Simulation summary

At the PBE+D3(BJ) level, ReVS₂Te₂ (P-6m2, #187) shows a calculated density of 8.197 g cm⁻³, a mean NN distance of 2.536 Å, a cell parameter a of 3.259 Å, a unit cell dimension c of 12.25 Å and an average of the 6 shortest interatomic distances from the V site of 2.363 Å.